Simulation summary

CuInSe2(110) covered by KSmS2(10-14) by r²SCAN+rVV10 -> ideal work of separation 0.560 J/m^2, shortest distance across the interface 2.31 Å, interface dipole potential -1.43 eV
InGaO3(10-12) covered by ScNi2(100) by r²SCAN+rVV10 (remark: this method failed a lab check: work of separation) -> ideal work of separation 2.85 J/m^2